Calculated properties

Formula	Case	Theory	Remark	Reaction energy of the ligand's uptake [eV]
SrF₂(111) facet	reaction Sr* + F* + Ga(NMe2)3(g) → Sr(NMe2)* + GaF(NMe2)2(g) at a top Sr atom (originally bonded to 7 F), periodic surface cell, 1.29 nm² in area	r²SCAN+rVV10	not checked against measurements	1.49
ScF₃(100), fivefold site	reaction Sc* + F* + CH3COOH(g) → Sc(CH3COO)* + HF(g) at a top Sc atom (originally bonded to 5 F), periodic surface cell, 1.62 nm² in area	r²SCAN+rVV10	not checked against measurements; includes a rearrangement of the surface	-0.83
YF₃(010) with a single extra YF₃ formula unit	reaction Y(hfac)2* + F* + Hhfac(g) → Y(hfac)3* + HF(g) at the added Y atom (originally bonded to 6 F), periodic surface cell, 1.66 nm² in area	ωB97M-V//r²SCAN+rVV10	not checked against measurements	-0.41
NiCl₂(101̄4) facet	reaction Ni(NH2)* + Cl* + NH3(g) → Ni(NH2)2* + HCl(g) at a top Ni atom (originally bonded to 5 Cl), periodic surface cell, 1.44 nm² in area	HSE06-D3(BJ)//r²SCAN+rVV10	not checked against measurements	0.88
alpha-AlF₃(112̄0)	reaction AlBr* + F* + SiBr4(g) → AlBr2* + SiFBr3(g) at a top Al atom (originally bonded to 5 F), periodic surface cell, 1.39 nm² in area	rev-vdW-DF2//r²SCAN+rVV10	not checked against measurements; a state may be metastable	0.33
fluorinated monoclinic ZrO2(-111), with 18.0 F per nm²	reaction Zr* + CO(g) → Zr(CO)* at a top Zr atom (originally bonded to 6 F; already out on the surface, 6.4 Å from its lattice site), in a rebuilt form of the surface, 1.33 nm² cell	HSE06-D3(BJ)//r²SCAN+rVV10	not checked against measurements; a state may be metastable; the surface has many rebuilt forms, and lower ones may exist; the surface is metastable, as it has a lower form	-0.51
CuCl(110) facet	reaction Cu* + TMEDA(g) → Cu(TMEDA)* (TMEDA = tetramethylethylenediamine) at a top Cu atom (originally bonded to 3 Cl), periodic surface cell, 1.60 nm² in area	HSE06-D3(BJ)//r²SCAN+rVV10	not checked against measurements; the whole slab distorted, so it may not be the real surface	-1.09
(100) crystal plane of beta-phase ZrF₄, as a surface	reaction Zr(OH)3* + F* + H2O(g) → Zr(OH)4* + HF(g) at a top Zr atom (originally bonded to 6 F), periodic surface cell, 1.54 nm² in area	ωB97M-V//r²SCAN+rVV10	not checked against measurements	0.46
Rh(111) with an adatom	reaction Rh(acac)2* + Hacac(g) → Rh(acac)3* + 0.5 H2(g) at the added Rh atom (originally bonded to 3 Rh), periodic surface cell, 1.55 nm² in area	RPBE//r²SCAN+rVV10	not checked against measurements; a state may be metastable; crowded by its periodic images; its electronic state is in doubt; r2SCAN+rVV10's magnetism here may be an artefact	1.30
pristine amorphous Al₂O₃ surface	reaction Al(acnac)* + Hacnac(g) → Al(acnac)2* + H* (on O) (acnac = 4-iminopent-2-en-2-olate) at a top Al atom (originally bonded to 3 O), periodic surface cell, 1.11 nm² in area	RPBE//r²SCAN+rVV10	not checked against measurements; a state may be metastable; crowded by its periodic images; one patch of a glass that a learned potential made	-1.34
LaCl₃(101̄0) facet	reaction La(OiPr)2* + Cl* + iPrOH(g) → La(OiPr)3* + HCl(g) at a top La atom (originally bonded to 8 Cl), periodic surface cell, 1.96 nm² in area	ωB97M-V//r²SCAN+rVV10	not checked against measurements	0.64
F-terminated bixbyite In₂O₃(111) (3.4 F nm⁻²)	reaction In* + THF(g) → In(THF)* at a top In atom (originally bonded to 3 O and 3 F), periodic surface cell, 1.78 nm² in area	HSE06-D3(BJ)//r²SCAN+rVV10	not checked against measurements; a state may be metastable	-0.58
NiF₂(110) facet	reaction Ni* + F* + HNMe2(g) → Ni(NMe2)* + HF(g) at a top Ni atom (originally bonded to 5 F), periodic surface cell, 1.20 nm² in area	HSE06-D3(BJ)//r²SCAN+rVV10	not checked against measurements	1.48
amorphous HfOF₂	reaction Hf(NMe2)* + F* + HNMe2(g) → Hf(NMe2)2* + HF(g) at a top Hf atom (originally bonded to 6 F), periodic surface cell, 1.39 nm² in area	rev-vdW-DF2//r²SCAN+rVV10	not checked against measurements; one site of one small amorphous model	0.72
clean anatase TiO₂(101)	reaction Ti(tfac)* + Htfac(g) → Ti(tfac)2* + H* (on O) (tfac = trifluoroacetylacetonate) at a top Ti atom (originally bonded to 5 O), periodic surface cell, 1.55 nm² in area	ωB97M-V//r²SCAN+rVV10	not checked against measurements; a state may be metastable; the last uptake includes an O atom's return to its site	-1.08
amorphous ZrF₄	reaction Zr* + NH3(g) → Zr(NH3)* at a top Zr atom (originally bonded to 6 F), periodic surface cell, 1.39 nm² in area	rev-vdW-DF2//r²SCAN+rVV10	not checked against measurements; one site of one small amorphous model	-1.33